Relaxed structures from a DFT study of interstitial Ta in Ga7AlAs8 (F-43m)

They can include metastable forms and reference structures, such as a clean host or a free molecule. Learned potentials proposed many of the starting structures, and made any amorphous part.

A periodic cell (Al8As64Ga56Ta, charge +2, atomic moments summing to 1.9 μB), relaxed in r2SCAN:
129
Lattice="-11.3396 0 11.3396 0 11.3396 11.3396 -11.3396 11.3396 0" pbc="T T T"
As -1.389 1.42 1.423
As -4.245 4.282 1.424
As -7.082 7.095 1.418
As -9.913 9.925 1.418
Ga -5.784 2.962 2.963
Ga -14.045 11.214 2.959
As -7.077 9.928 4.249
As -4.242 1.423 4.278
As -7.154 4.326 4.323
As -1.402 4.263 4.265
As -9.919 7.084 4.26
As -4.245 7.097 4.252
As -12.678 9.851 4.329
As -9.909 12.76 4.253
Al -5.64 5.702 5.693
Ga -8.494 8.513 5.662
Al -11.311 11.374 5.696
Ga -14.141 14.208 5.694
As -7.08 1.418 7.094
As -9.921 4.258 7.086
As -4.251 4.259 7.092
As -12.746 7.084 7.088
As -7.096 7.082 7.084
As -1.41 7.091 7.089
As -15.588 9.926 7.095
As -9.927 9.913 7.079
As -4.25 9.926 7.084
As -12.753 12.76 7.098
As -7.082 12.757 7.086
As -9.917 15.598 7.088
Ga -8.494 5.659 8.513
Ga -11.343 8.513 8.513
Ga -5.65 8.478 8.477
Ga -14.172 11.346 8.514
Ga -8.53 11.356 8.476
Ga -16.998 14.175 8.512
Ga -11.335 14.191 8.511
Ga -14.159 17.011 8.508
As -7.16 9.848 9.847
As -9.912 1.418 9.925
As -7.077 4.248 9.93
As -12.685 4.325 9.852
As -15.589 7.095 9.924
As -9.923 7.082 9.911
As -4.249 7.086 9.925
As -18.419 9.929 9.927
As -12.756 9.927 9.93
As -1.405 9.918 9.918
As -4.264 12.739 9.93
As -15.586 12.759 9.926
As -9.919 12.758 9.924
As -12.752 15.596 9.928
As -7.089 15.602 9.917
As -9.915 18.431 9.918
Ga -14.045 2.958 11.219
Al -5.788 11.225 11.219
Ga -14.175 8.513 11.348
Al -17.006 11.348 11.341
Ga -11.34 11.347 11.345
Ga -19.835 14.175 11.348
Ga -14.169 14.177 11.34
Ga -8.504 14.197 11.319
Ga -17.001 17.007 11.345
Al -11.336 17.018 11.326
Ga -14.151 19.842 11.318
Al -11.315 5.701 11.367
Ga -8.53 8.478 11.356
As -4.27 9.938 12.735
As -7.073 12.741 12.743
As -9.926 15.592 12.748
As -9.916 4.258 12.756
As -12.754 7.097 12.762
As -7.081 7.087 12.757
As -15.592 9.93 12.753
As -9.921 9.927 12.757
As -18.421 12.758 12.759
As -12.756 12.758 12.76
Ta -4.224 12.781 12.781
As -15.588 15.59 12.758
As -12.759 18.425 12.754
Ga -8.53 17.034 14.144
Ga -11.311 19.816 14.148
Ga -14.139 5.691 14.208
Ga -16.998 8.514 14.171
Ga -11.335 8.512 14.188
Ga -19.833 11.346 14.173
Ga -14.171 11.337 14.175
Ga -8.503 11.317 14.197
Ga -22.654 14.208 14.204
Ga -17.007 14.177 14.176
Ga -11.337 14.174 14.17
Ga -19.838 17.011 14.185
Ga -14.174 17.007 14.172
Ga -17.027 19.844 14.194
As -9.916 7.091 15.595
As -12.751 9.928 15.595
As -7.087 9.917 15.602
As -15.587 12.758 15.589
As -9.92 12.755 15.586
As -18.419 15.596 15.594
As -12.76 15.585 15.586
As -15.591 18.426 15.587
Ga -14.158 8.511 17.01
Ga -17.002 11.347 17.005
Al -11.336 11.336 17.009
Ga -8.528 14.147 17.034
Ga -19.836 14.19 17.01
Ga -14.176 14.173 17.008
Ga -22.664 17.024 17.021
Al -17.02 17.018 17.008
Ga -11.347 16.998 16.999
Ga -19.849 19.841 17.021
Ga -14.198 19.817 17.036
Ga -17.03 22.658 17.025
As -9.922 9.925 18.424
As -12.759 12.754 18.424
As -15.598 15.592 18.419
As -18.427 18.43 18.43
Ga -14.149 11.316 19.839
Ga -11.312 14.147 19.817
Ga -17.027 14.197 19.84
Ga -19.848 17.021 19.838
Ga -14.202 17.033 19.815
Ga -22.665 19.841 19.837
Ga -17.02 19.849 19.848
Ga -19.84 22.668 19.845
Ga -17.031 17.026 22.654
Ga -19.838 19.849 22.666
Ga -22.661 22.656 22.654

A periodic cell (Al4As32Ga28Ta, charge +2, atomic moments summing to 1.9 μB), relaxed in r2SCAN:
65
Lattice="0 11.3396 0 -11.3396 0 0 0 0 11.3396" pbc="T T T"
As -4.338 4.182 1.338
As -9.849 10.011 1.329
As -7.09 1.433 1.4
As -1.424 1.425 1.417
As -9.918 4.256 1.395
As -7.095 7.097 1.416
As -1.425 7.098 1.399
As -4.263 9.938 1.399
Ga -2.962 5.549 2.698
Ga -11.213 8.634 2.697
Ga -8.486 0.042 2.845
Ga -2.859 0.003 2.806
Ga -11.316 2.839 2.797
Ga -8.513 5.657 2.803
Ga -5.672 8.534 2.802
Ga -5.703 2.818 2.855
As -9.947 1.418 4.249
As -4.248 1.419 4.246
As -1.423 4.242 4.234
As -7.099 4.271 4.241
As -9.922 7.095 4.245
As -4.275 7.092 4.245
Ta -1.43 7.1 4.233
As -7.094 9.922 4.24
As -1.425 9.933 4.24
Ga -5.7 0.031 5.645
Ga -8.494 2.821 5.637
Ga -2.865 2.843 5.682
Al -5.681 5.656 5.681
Ga -8.509 8.533 5.679
Al -11.336 11.338 5.68
Ga -11.231 5.552 5.77
Ga -2.967 8.634 5.785
As -7.097 1.428 7.08
As -1.425 1.424 7.065
As -9.867 4.189 7.149
As -4.272 4.251 7.086
As -7.095 7.096 7.069
As -1.419 7.101 7.087
As -9.921 9.937 7.081
As -4.335 9.999 7.156
Ga -8.508 0.009 8.494
Ga -2.825 0.038 8.52
Ga -5.679 2.835 8.501
Ga -0.034 2.819 8.518
Ga -8.494 5.703 8.516
Ga -2.863 5.656 8.489
Ga -11.319 8.534 8.498
Ga -5.702 8.487 8.521
As -9.923 1.426 9.908
As -4.271 1.421 9.921
As -7.097 4.257 9.909
As -1.427 4.273 9.911
As -9.945 7.089 9.921
As -4.248 7.091 9.915
As -7.093 9.937 9.907
As -1.423 9.922 9.91
Al -5.684 0.007 11.331
Ga -0.025 0.036 11.303
Ga -8.507 2.84 11.324
Ga -2.823 2.82 11.301
Al -11.336 5.656 11.336
Ga -5.704 5.695 11.304
Ga -8.486 8.494 11.297
Ga -2.861 8.533 11.33

A periodic cell (Al4As32Ga28Ta, charge +4, net moment 1 μB), relaxed in HSE06:
65
Lattice="0 11.3396 0 -11.3396 0 0 0 0 11.3396" pbc="T T T"
Al -5.684 11.322 0
As -1.41 1.345 1.409
As -7.119 1.384 1.396
As -9.899 4.28 1.387
As -4.318 4.256 1.408
As -7.097 7.099 1.432
As -1.386 7.107 1.387
As -9.907 9.91 1.433
As -4.283 9.886 1.397
Ga -11.174 2.839 2.827
Ga -5.857 2.847 2.82
Ta -2.831 2.835 2.833
Ga -8.499 5.67 2.833
Ga -2.825 5.831 2.828
Ga -11.337 8.508 2.833
Ga -5.675 8.499 2.845
Ga -2.82 11.148 2.82
Ga -8.505 11.331 2.844
As -9.895 7.112 4.223
As -7.094 9.911 4.243
As -9.912 1.386 4.281
As -4.271 1.397 4.269
As -7.12 4.271 4.282
As -1.407 4.258 4.321
As -4.28 7.092 4.281
As -1.396 9.886 4.283
Ga -8.506 2.823 5.675
Al -5.685 5.667 5.685
Ga -8.495 8.511 5.685
Ga -2.843 8.499 5.675
Al 0.001 11.321 5.684
Ga -11.194 5.813 5.786
Ga -5.753 11.251 5.756
Ga -2.82 2.847 5.857
As -7.096 1.424 7.096
As -1.395 1.385 7.118
As -9.907 4.234 7.098
As -4.282 4.271 7.119
As -7.084 7.09 7.084
As -1.431 7.1 7.099
As -9.916 9.922 7.084
As -4.241 9.909 7.097
Ga -11.337 2.834 8.499
Ga -5.674 2.823 8.506
Ga -8.498 5.694 8.499
Ga -2.832 5.669 8.499
Ga -11.31 8.508 8.5
Ga -5.686 8.511 8.496
Ga -8.496 11.32 8.496
Ga -2.843 11.332 8.506
As -9.893 1.444 9.895
As -4.28 1.386 9.913
As -7.095 4.235 9.908
As -1.386 4.28 9.901
As -9.916 7.088 9.917
As -4.222 7.113 9.894
As -7.084 9.922 9.918
As -1.432 9.909 9.906
Ga -2.825 2.838 11.174
Ga -5.782 5.813 11.195
Ga -11.194 11.222 11.194
Ga -8.498 2.835 11.337
Al -11.323 5.683 11.324
Ga -8.5 8.507 11.312
Ga -2.832 8.508 11.338

A periodic cell (Al4As32Ga28Ta, charge +3, net moment 2 μB), relaxed in HSE06:
65
Lattice="0 11.3396 0 -11.3396 0 0 0 0 11.3396" pbc="T T T"
Ga -11.316 0.028 0.028
Al -5.655 0.012 0.019
Ga -8.53 2.809 0.045
Ga -2.834 2.835 0.007
Al -0.017 5.648 0.022
Ga -5.644 5.691 0.022
Ga -8.46 8.546 0.011
Ga -2.861 8.476 0.048
As -7.066 1.43 1.426
As -1.418 1.418 1.417
As -9.911 4.274 1.433
As -4.252 4.253 1.412
As -7.087 7.094 1.425
As -1.392 7.096 1.432
As -9.911 9.92 1.422
As -4.239 9.941 1.428
Ga -8.519 0.044 2.812
Ga -2.826 0.012 2.841
Ga -11.302 2.799 2.803
Ga -5.652 2.841 2.838
Ga -8.467 5.654 2.848
Ga -2.872 5.708 2.801
Ga -5.626 8.49 2.817
Ga -0.009 8.54 2.845
As -1.543 4.131 4.143
As -7.004 10.007 4.172
As -9.914 1.424 4.278
As -4.247 1.42 4.254
As -7.056 4.262 4.253
As -9.936 7.071 4.282
As -4.244 7.093 4.281
As -1.402 9.946 4.254
Ga -0.136 5.493 5.452
Ga -8.473 2.858 5.64
Ga -2.802 8.529 5.644
Ga -8.358 8.644 5.574
Ga -5.638 0.026 5.695
Al -0.008 0.009 5.662
Ga -2.87 2.796 5.722
Al -5.659 5.658 5.664
As -7.091 1.437 7.083
As -1.384 1.428 7.101
As -9.932 4.306 7.073
As -4.237 4.283 7.101
Ta -9.967 7.061 7.086
As -7.073 7.106 7.102
As -1.335 7.077 7.075
As -9.905 9.934 7.104
As -4.229 9.912 7.084
Ga -8.458 0.025 8.543
Ga -2.858 0.045 8.487
Ga -5.629 2.817 8.489
Ga -0.008 2.858 8.537
Ga -2.8 5.66 8.532
Ga -5.64 8.547 8.544
Ga -8.336 5.6 8.659
Ga -0.057 8.693 8.688
As -9.919 1.426 9.918
As -4.25 1.423 9.939
As -1.412 4.254 9.945
As -9.918 7.094 9.947
As -4.236 7.086 9.916
As -7.061 9.944 9.936
As -7.016 4.165 10.006
As -1.514 10.004 10.013

A periodic cell (Al4As32Ga28Ta, charge +2, net moment 3 μB), relaxed in HSE06:
65
Lattice="0 11.3396 0 -11.3396 0 0 0 0 11.3396" pbc="T T T"
Ga -11.307 0.031 0.035
Al -5.662 0.006 0.012
Ga -8.523 2.811 0.038
Ga -2.828 2.838 0.007
Ga -5.636 5.7 0.035
Al -0.005 5.661 0.001
Ga -2.857 8.483 0.038
As -7.066 1.427 1.426
As -1.408 1.429 1.423
As -9.914 4.273 1.423
As -4.238 4.259 1.423
As -7.093 7.097 1.423
As -1.394 7.092 1.423
As -9.91 9.913 1.424
As -4.241 9.942 1.426
Ga -8.519 0.039 2.814
Ga -2.824 0.016 2.838
Ga -11.304 2.817 2.821
Ga -5.651 2.844 2.838
Ga -8.475 5.655 2.844
Ga -2.851 5.703 2.821
Ga -5.628 8.488 2.813
Ga -0.012 8.531 2.844
As -1.488 4.178 4.187
As -6.99 10.017 4.172
As -9.917 1.417 4.279
As -4.243 1.424 4.255
As -7.064 4.257 4.252
As -9.913 7.094 4.26
As -4.25 7.09 4.279
As -1.409 9.943 4.252
Ga -0.112 5.555 5.543
Ga -8.364 8.643 5.535
Ga -8.475 2.847 5.648
Ga -2.82 8.532 5.648
Ga -5.632 0.035 5.704
Ga -2.853 2.814 5.708
Al -5.671 5.66 5.67
Al -0.007 11.336 5.67
As -7.09 1.43 7.092
As -1.394 1.422 7.097
As -9.908 4.263 7.091
As -4.246 4.273 7.096
Ta -9.905 7.102 7.097
As -7.081 7.098 7.098
As -1.404 7.099 7.091
As -9.908 9.926 7.098
As -4.237 9.916 7.092
Ga -8.476 0.009 8.53
Ga -2.851 0.034 8.496
Ga -5.633 2.816 8.496
Ga -0.01 2.85 8.528
Ga -2.818 5.657 8.528
Ga -5.659 8.531 8.531
Ga -8.36 5.544 8.636
Ga -0.123 8.647 8.636
As -9.917 1.425 9.916
As -4.248 1.419 9.941
As -1.412 4.256 9.938
As -9.914 7.093 9.924
As -4.242 7.09 9.916
As -7.069 9.939 9.93
As -7.002 4.176 10.017
As -1.491 10.004 10.018
Ga -8.476 8.531 11.334

A periodic cell (Al4As32Ga28Ta, charge +1, net moment 2 μB), relaxed in HSE06 with forces of up to 0.11 eV/Å left:
65
Lattice="0 11.3396 0 -11.3396 0 0 0 0 11.3396" pbc="T T T"
Al -0.004 5.639 0.005
As -4.262 4.231 1.337
As -7.179 1.333 1.36
As -1.406 1.415 1.406
As -9.903 4.256 1.426
As -7.084 7.093 1.403
As -1.384 7.128 1.384
As -9.928 9.914 1.418
As -4.251 9.925 1.428
Ga -5.75 2.732 2.641
Ga -2.82 0.014 2.822
Ga -11.306 2.8 2.813
Ga -8.467 5.675 2.83
Ga -2.751 5.74 2.764
Ga -5.682 8.499 2.824
Ga -11.323 8.51 2.859
Ga -8.537 11.299 2.879
As -4.244 1.445 4.24
Ta -4.211 4.251 4.213
As -9.915 1.416 4.27
As -1.322 4.236 4.258
As -7.019 4.271 4.265
As -9.902 7.075 4.252
As -4.312 7.11 4.311
As -7.071 9.919 4.259
As -1.426 9.924 4.25
Ga -5.671 0.019 5.67
Ga -2.635 2.742 5.744
Ga -8.47 2.833 5.666
Ga -11.312 5.683 5.695
Ga -8.522 8.527 5.666
Ga -2.824 8.5 5.682
Al -11.331 11.32 5.663
Al -5.786 5.823 5.784
As -4.266 4.274 7.021
As -7.086 1.413 7.088
As -9.904 4.243 7.079
As -1.403 7.092 7.083
As -9.929 9.927 7.094
As -4.26 9.92 7.072
As -1.362 1.337 7.177
As -7.186 7.151 7.186
Ga -5.665 2.834 8.47
Ga -11.313 2.85 8.522
Ga -2.83 5.676 8.468
Ga -11.336 8.503 8.511
Ga -5.666 8.525 8.522
Ga -8.504 11.337 8.503
Ga -2.879 11.302 8.538
Ga -8.55 5.646 8.551
As -9.92 1.407 9.921
As -4.269 1.419 9.917
As -7.077 4.243 9.906
As -1.427 4.256 9.905
As -9.95 7.08 9.95
As -4.252 7.073 9.906
As -7.094 9.926 9.928
As -1.418 9.913 9.928
Ga -2.814 2.805 11.312
Ga -8.521 2.851 11.312
Ga -5.692 5.68 11.319
Ga -8.512 8.503 11.335
Ga -2.86 8.511 11.324
Ga -11.337 11.331 11.336
Al -5.663 11.319 11.33

A periodic cell (Al4As32Ga28Ta, net moment 1 μB), relaxed in HSE06:
65
Lattice="0 11.3396 0 -11.3396 0 0 0 0 11.3396" pbc="T T T"
Al -0.011 5.641 0.02
Ga -5.666 5.65 0.011
As -7.215 1.344 1.335
As -1.393 1.409 1.404
As -4.25 4.198 1.388
As -9.899 4.262 1.431
As -7.07 7.087 1.409
As -1.411 7.119 1.39
As -9.932 9.902 1.415
As -4.263 9.914 1.413
Ga -5.752 2.686 2.643
Ga -11.296 2.802 2.819
Ga -8.443 5.664 2.844
Ga -2.749 5.723 2.807
Ga -5.669 8.489 2.843
Ga -2.824 11.334 2.792
Ga -11.334 8.493 2.854
Ga -8.534 11.294 2.87
As -4.279 1.41 4.13
As -1.283 4.262 4.222
As -9.9 7.072 4.248
As -1.43 9.919 4.247
As -9.901 1.416 4.27
Ta -4.166 4.199 4.274
As -6.983 4.257 4.265
As -4.293 7.102 4.318
As -7.07 9.92 4.257
Ga -5.643 0.028 5.638
Al -0.009 0.001 5.649
Ga -8.45 2.84 5.664
Ga -11.306 5.673 5.69
Ga -8.543 8.544 5.656
Ga -2.83 8.497 5.691
Ga -2.696 2.787 5.762
Al -5.751 5.819 5.803
As -7.056 1.419 7.08
As -1.392 1.365 7.146
As -9.892 4.245 7.084
As -4.318 4.381 7.105
As -1.391 7.093 7.086
As -7.207 7.159 7.149
As -9.945 9.948 7.084
As -4.26 9.925 7.077
Ga -8.493 0.007 8.483
Ga -5.652 2.849 8.484
Ga -11.328 2.856 8.503
Ga -2.824 5.701 8.495
Ga -11.33 8.507 8.512
Ga -5.681 8.512 8.502
Ga -2.876 11.306 8.535
Ga -8.532 5.653 8.553
As -9.929 1.411 9.895
As -4.268 1.411 9.923
As -7.073 4.244 9.922
As -1.426 4.255 9.914
As -4.268 7.079 9.914
As -7.097 9.924 9.918
As -1.422 9.91 9.929
As -9.951 7.075 9.955
Ga -2.822 2.8 11.327
Ga -8.547 2.86 11.296
Ga -8.505 8.495 11.337
Ga -2.876 8.506 11.323
Ga -11.331 11.33 11.328
Al -5.678 11.324 11.332

A periodic cell (Al4As32Ga28Ta, charge -1), relaxed in HSE06:
65
Lattice="0 11.3396 0 -11.3396 0 0 0 0 11.3396" pbc="T T T"
Al -5.656 0.016 0.024
Al -0.025 5.643 0.026
As -4.205 4.228 1.326
As -7.158 1.391 1.39
As -1.386 1.4 1.388
As -9.901 4.264 1.429
As -7.074 7.086 1.399
As -1.413 7.111 1.414
As -9.925 9.907 1.423
As -4.257 9.89 1.408
Ga -5.692 2.716 2.726
Ga -11.302 2.797 2.817
Ga -8.459 5.682 2.847
Ga -2.776 5.674 2.779
Ga -2.772 11.275 2.772
Ga -11.32 8.48 2.868
Ga -5.675 8.472 2.854
Ga -8.52 11.305 2.872
As -4.16 1.314 4.159
Ta -4.227 4.164 4.229
As -1.324 4.227 4.207
As -9.902 1.414 4.268
As -7.046 4.391 4.346
As -9.906 7.069 4.265
As -4.316 7.066 4.318
As -7.08 9.911 4.262
As -1.407 9.89 4.257
Ga -5.626 0.013 5.626
Al -0.024 0.016 5.657
Ga -2.727 2.714 5.693
Ga -8.456 2.868 5.651
Ga -11.335 5.64 5.672
Ga -8.549 8.542 5.678
Ga -2.853 8.473 5.676
Al -5.818 5.848 5.817
As -4.346 4.394 7.045
As -7.051 1.427 7.051
As -9.903 4.248 7.085
As -1.397 7.086 7.075
As -4.261 9.912 7.082
As -9.95 9.967 7.087
As -1.39 1.39 7.16
As -7.206 7.212 7.205
Ga -8.475 0.022 8.476
Ga -11.316 2.866 8.52
Ga -5.649 2.869 8.454
Ga -8.548 5.667 8.549
Ga -2.847 5.682 8.459
Ga -11.335 8.506 8.503
Ga -5.678 8.542 8.549
Ga -2.872 11.305 8.523
As -9.904 1.414 9.905
As -4.268 1.416 9.903
As -7.083 4.247 9.903
As -1.429 4.264 9.903
As -4.264 7.069 9.906
As -1.423 9.905 9.925
As -9.964 7.082 9.965
As -7.087 9.966 9.952
Ga -2.816 2.797 11.303
Ga -8.519 2.866 11.317
Ga -5.671 5.64 11.336
Ga -8.503 8.506 11.337
Ga -2.868 8.48 11.321
Ga -11.32 11.325 11.32

A periodic cell (Al4As32Ga28Ta, charge +5), relaxed in HSE06:
65
Lattice="0 11.3396 0 -11.3396 0 0 0 0 11.3396" pbc="T T T"
Ga -8.506 2.821 0.006
Ga -2.845 8.499 0.005
Al -5.695 11.31 0.008
As -7.121 1.373 1.401
As -1.415 1.395 1.415
As -9.898 4.281 1.383
As -4.273 4.252 1.415
As -1.385 7.11 1.385
As -4.291 9.884 1.402
As -7.111 7.095 1.455
As -9.908 9.894 1.454
Ga -11.136 2.833 2.835
Ga -5.872 2.829 2.837
Ta -2.847 2.82 2.849
Ga -8.508 5.658 2.845
Ga -2.834 5.871 2.834
Ga -0.006 8.499 2.846
Ga -2.837 11.136 2.838
Ga -5.675 8.491 2.853
Ga -8.514 11.33 2.854
As -9.907 7.097 4.232
As -7.113 9.892 4.239
As -9.922 1.37 4.296
As -4.281 1.386 4.282
As -7.121 4.265 4.293
As -1.414 4.253 4.273
As -4.296 7.084 4.296
As -1.402 9.884 4.293
Ga -8.515 2.813 5.675
Al -5.695 5.659 5.696
Ga -8.512 8.495 5.701
Ga -2.852 8.491 5.676
Al -0.007 11.309 5.696
Ga -11.183 5.821 5.835
Ga -5.832 11.175 5.833
Ga -2.837 2.829 5.873
As -7.114 1.43 7.114
As -1.401 1.373 7.122
As -9.907 4.213 7.112
As -4.293 4.265 7.122
As -7.092 7.079 7.093
As -1.453 7.096 7.112
As -9.928 9.913 7.095
As -4.238 9.891 7.114
Ga -5.675 2.813 8.515
Ga -0.006 2.822 8.506
Ga -8.51 5.689 8.511
Ga -2.844 5.659 8.508
Ga -11.318 8.495 8.51
Ga -5.7 8.494 8.513
Ga -8.511 11.307 8.512
Ga -2.853 11.33 8.515
As -9.909 1.436 9.908
As -4.294 1.371 9.923
As -7.111 4.214 9.908
As -1.383 4.281 9.899
As -9.929 7.078 9.93
As -4.231 7.097 9.908
As -7.094 9.913 9.929
As -1.452 9.895 9.908
Ga -2.834 2.833 11.137
Ga -5.834 5.821 11.185
Ga -11.183 11.172 11.185
Al -11.333 5.674 11.333
Ga -8.509 8.495 11.32

A periodic cell (Al4As32Ga28Ta, charge +5), relaxed in DD-RSH-CAM:
65
Lattice="0 11.3396 0 -11.3396 0 0 0 0 11.3396" pbc="T T T"
Ga -8.506 2.821 0.006
Ga -2.845 8.499 0.006
Al -5.697 11.308 0.008
As -7.118 1.371 1.399
As -1.413 1.395 1.413
As -9.9 4.285 1.38
As -4.273 4.254 1.413
As -1.381 7.108 1.381
As -4.294 9.888 1.4
As -7.109 7.093 1.457
As -9.91 9.897 1.456
Ga -11.136 2.834 2.834
Ga -5.871 2.829 2.838
Ta -2.846 2.821 2.849
Ga -8.508 5.657 2.846
Ga -2.833 5.87 2.833
Ga -0.007 8.499 2.846
Ga -2.837 11.138 2.838
Ga -5.674 8.491 2.853
Ga -8.514 11.332 2.854
As -9.909 7.095 4.23
As -7.111 9.893 4.237
As -9.927 1.366 4.299
As -4.283 1.384 4.283
As -7.118 4.268 4.296
As -1.412 4.255 4.274
As -4.299 7.079 4.299
As -1.4 9.888 4.295
Ga -8.515 2.813 5.674
Al -5.697 5.659 5.698
Ga -8.512 8.494 5.697
Ga -2.853 8.49 5.675
Al -0.008 11.308 5.697
Ga -11.189 5.815 5.829
Ga -5.827 11.179 5.829
Ga -2.837 2.829 5.871
As -7.113 1.431 7.113
As -1.399 1.37 7.118
As -9.909 4.211 7.11
As -4.295 4.267 7.118
As -7.091 7.078 7.092
As -1.455 7.094 7.11
As -9.928 9.915 7.093
As -4.236 9.892 7.112
Ga -5.673 2.812 8.516
Ga -0.007 2.821 8.507
Ga -8.51 5.685 8.511
Ga -2.845 5.658 8.508
Ga -11.322 8.495 8.51
Ga -5.697 8.494 8.513
Ga -8.511 11.31 8.513
Ga -2.854 11.331 8.515
As -9.911 1.437 9.91
As -4.298 1.367 9.929
As -7.109 4.211 9.91
As -1.38 4.285 9.901
As -9.93 7.077 9.932
As -4.229 7.095 9.91
As -7.092 9.914 9.93
As -1.454 9.897 9.911
Ga -2.833 2.834 11.138
Ga -5.828 5.816 11.19
Ga -11.189 11.178 11.19
Al -11.332 5.675 11.333
Ga -8.509 8.495 11.324

A periodic cell (Al4As32Ga28Ta, charge +4, net moment 1 μB), relaxed in DD-RSH-CAM:
65
Lattice="0 11.3396 0 -11.3396 0 0 0 0 11.3396" pbc="T T T"
Ga -8.495 2.83 0.002
Ga -2.837 8.511 0.002
As -1.409 1.346 1.408
As -7.11 1.376 1.395
As -9.896 4.287 1.379
As -4.319 4.257 1.409
As -7.096 7.094 1.438
As -1.378 7.11 1.379
As -9.911 9.909 1.437
As -4.29 9.896 1.395
Ga -11.176 2.849 2.818
Ga -5.855 2.846 2.821
Ta -2.833 2.834 2.835
Ga -8.496 5.663 2.838
Ga -2.816 5.829 2.818
Ga -5.672 8.496 2.846
Ga -0.003 8.511 2.838
Ga -2.82 11.152 2.821
Ga -8.51 11.333 2.845
As -9.89 7.116 4.217
As -7.096 9.91 4.235
As -9.926 1.388 4.277
As -4.275 1.393 4.274
As -7.11 4.272 4.292
As -1.407 4.259 4.32
As -4.277 7.079 4.277
As -1.395 9.896 4.292
Ga -8.511 2.821 5.672
Al -5.683 5.669 5.685
Ga -8.494 8.512 5.685
Ga -2.845 8.495 5.673
Al -11.337 11.322 5.685
Ga -11.191 5.813 5.781
Ga -5.76 11.247 5.76
Ga -2.82 2.847 5.854
As -7.095 1.433 7.096
As -1.396 1.376 7.111
As -9.909 4.23 7.097
As -4.29 4.271 7.111
As -7.082 7.086 7.082
As -1.436 7.095 7.096
As -9.92 9.925 7.083
As -4.235 9.91 7.096
Ga -5.672 2.821 8.512
Ga -0.002 2.83 8.495
Ga -8.501 5.691 8.502
Ga -2.837 5.664 8.496
Ga -11.316 8.505 8.501
Ga -5.684 8.512 8.494
Ga -8.493 11.322 8.494
Ga -2.844 11.332 8.511
As -4.276 1.388 9.927
As -9.889 1.45 9.889
As -7.096 4.231 9.911
As -1.379 4.287 9.897
As -9.924 7.083 9.925
As -4.217 7.116 9.89
As -7.082 9.924 9.92
As -1.434 9.91 9.912
Ga -2.817 2.849 11.177
Ga -5.779 5.813 11.194
Ga -11.191 11.228 11.194
Al -11.328 5.678 11.328
Ga -8.5 8.505 11.318
Al -5.684 11.322 11.337

A periodic cell (Al4As32Ga28Ta, charge +3, net moment 2 μB), relaxed in DD-RSH-CAM with forces of up to 0.11 eV/Å left:
65
Lattice="0 11.3396 0 -11.3396 0 0 0 0 11.3396" pbc="T T T"
Ga -11.315 0.027 0.027
Al -5.658 0.01 0.019
Ga -8.534 2.806 0.046
Ga -2.833 2.836 0.006
Al -0.015 5.65 0.019
Ga -5.644 5.693 0.021
Ga -8.464 8.542 0.006
Ga -2.863 8.472 0.05
As -7.063 1.428 1.423
As -1.418 1.417 1.416
As -9.912 4.281 1.432
As -4.253 4.253 1.411
As -7.089 7.095 1.424
As -1.384 7.094 1.431
As -9.911 9.917 1.421
As -4.24 9.944 1.426
Ga -8.522 0.046 2.81
Ga -2.825 0.012 2.843
Ga -11.3 2.799 2.802
Ga -5.652 2.843 2.84
Ga -2.873 5.71 2.799
Ga -5.624 8.487 2.815
Ga -0.003 8.538 2.849
Ga -8.469 5.66 2.852
As -1.553 4.122 4.136
As -6.996 10.015 4.162
As -9.917 1.422 4.285
As -4.248 1.419 4.254
As -7.056 4.266 4.257
As -9.934 7.073 4.293
As -4.246 7.09 4.288
As -1.397 9.947 4.257
Ga -0.142 5.487 5.447
Ga -8.476 2.863 5.645
Ga -2.797 8.526 5.649
Ga -8.351 8.652 5.565
Ga -5.638 0.027 5.697
Al -0.005 0.004 5.666
Ga -2.873 2.793 5.726
Al -5.663 5.661 5.668
As -7.094 1.437 7.083
As -1.377 1.426 7.099
As -9.931 4.316 7.074
As -4.239 4.29 7.099
Ta -9.966 7.062 7.084
As -7.081 7.104 7.099
As -1.327 7.077 7.077
As -9.906 9.926 7.101
As -4.229 9.909 7.084
Ga -8.461 0.022 8.539
Ga -2.859 0.046 8.484
Ga -5.627 2.816 8.487
Ga -0.003 2.862 8.536
Ga -2.796 5.665 8.53
Ga -5.643 8.544 8.54
Ga -8.33 5.592 8.665
Ga -0.065 8.699 8.694
As -9.919 1.425 9.914
As -4.254 1.419 9.943
As -1.408 4.258 9.945
As -9.922 7.09 9.939
As -4.237 7.086 9.912
As -7.06 9.945 9.936
As -7.011 4.156 10.013
As -1.525 10.009 10.02

A periodic cell (Al4As32Ga28Ta, charge +2, net moment 3 μB), relaxed in DD-RSH-CAM:
65
Lattice="0 11.3396 0 -11.3396 0 0 0 0 11.3396" pbc="T T T"
Ga -11.304 0.032 0.036
Al -5.663 0.004 0.012
Ga -8.527 2.809 0.038
Ga -2.827 2.839 0.006
Ga -5.635 5.702 0.036
Al -0.004 5.663 -0.001
Ga -2.859 8.48 0.039
As -7.063 1.425 1.423
As -1.409 1.429 1.423
As -9.915 4.279 1.421
As -4.238 4.258 1.422
As -7.096 7.098 1.423
As -1.388 7.091 1.421
As -9.909 9.91 1.423
As -4.242 9.945 1.423
Ga -8.521 0.04 2.812
Ga -2.823 0.016 2.839
Ga -11.302 2.815 2.82
Ga -5.652 2.844 2.839
Ga -8.478 5.66 2.848
Ga -2.852 5.704 2.82
Ga -5.627 8.486 2.812
Ga -0.008 8.528 2.848
As -1.497 4.17 4.18
As -6.981 10.025 4.164
As -9.92 1.414 4.285
As -4.243 1.425 4.254
As -7.064 4.261 4.255
As -9.912 7.095 4.272
As -4.253 7.087 4.285
As -1.406 9.944 4.255
Ga -0.119 5.548 5.535
Ga -8.356 8.65 5.528
Ga -5.63 0.037 5.707
Ga -2.855 2.812 5.71
Ga -8.478 2.851 5.652
Al -5.675 5.662 5.673
Ga -2.815 8.529 5.652
Al -0.005 11.332 5.673
As -7.093 1.431 7.092
As -1.388 1.42 7.095
As -9.909 4.276 7.091
As -4.248 4.279 7.094
Ta -9.905 7.102 7.095
As -7.089 7.096 7.095
As -1.392 7.098 7.091
As -9.91 9.918 7.095
As -4.236 9.913 7.092
Ga -8.478 0.006 8.527
Ga -2.852 0.035 8.494
Ga -5.632 2.814 8.494
Ga -0.006 2.853 8.526
Ga -2.814 5.661 8.525
Ga -5.662 8.528 8.527
Ga -8.354 5.538 8.643
Ga -0.129 8.654 8.643
As -9.917 1.424 9.913
As -4.25 1.416 9.945
As -1.408 4.26 9.938
As -9.918 7.089 9.917
As -4.243 7.09 9.913
As -7.067 9.94 9.931
As -6.995 4.168 10.025
As -1.499 10.011 10.026
Ga -8.479 8.527 11.329
